Calculations on ordered Cd0.5Zn0.5F2 (Cmmm, orthorhombic) (-3% [100] uniaxial strain) with GW (G0W0@PBE) yield a calculated band gap of 6.01 eV.

With PBE, we obtain for BeHgS2 (R3m, rhombohedral) (remark: doubtful) an ε(0) of 15.1.

With HSE06@PBE, we obtain for beta-CdIn2Se4 (I-4, tetragonal) a calculated min. direct gap of 1.674 eV. In experiments on CdIn2Se4 (I-4), the smallest direct gap is 1.49 eV (β, absorption edge).

With SevenNet-l3i5 (machine-learned potential), we obtain for CoAg (P3m1) (-1.5% biaxial strain in the (0001) plane, other dimensions held) an E(ε) − E(0) of 7.142 meV per atom and an average in-plane stress (tensile positive) of -5.546 GPa.